First-principles data

Q: What does transition-state theory on r2SCAN+rVV10 (no better than guessing on published processes) give for the initial uptake of MoCl5 after the inhibitor (dimethylamino)trimethylsilane (100 Pa; a layer with a one-molecule gap in each cell wherever it stays) on disordered RuO2 layer on Ru(0001), with 3.8 OH per nm² (a model of ruthenium's native oxide) versus amorphous SiO2 with 4.1 OH per nm² (P_prec = 10 Pa) (remark: this method missed its lab check on sticking probabilities; first steps on ideal surfaces, not a film's selectivity; one patch of a glass that a learned potential made; the limits are for a further step that takes 1 s or no time; the slab has a lower form; this approach missed its lab check on selectivity; uptake on oxidised Ru may be too low)?
A: The lower bound on log₁₀(r_Ru,ox/r_SiO2) for oxidized Ru at 250 °C is 1.0 and the upper limit of the base-10 logarithm of the uptake rate on oxidised ruthenium relative to SiO2 at 250 °C is 6.2.